crystal	functional	remark	log10 k_fwd (s⁻¹ per site, unit coverages) at 200 °C	log10 k_fwd (s⁻¹ per site, unit coverages) at 300 °C	log10 k_fwd (s⁻¹ per site, unit coverages) at 400 °C
reaction MoCp(CO)2(NO)* + O* → Mo(CO)2(NO)* + cyclo[CH(O)CHCHCHCH]* on Mo(111)	harmonic transition-state theory on RPBE//rev-vdW-DF2	an adsorbate's ring lies on the surface, and has nearly left its metal; the path's real top is probably higher; only an estimate, as no saddle converged	-13.3	-8.9	-5.8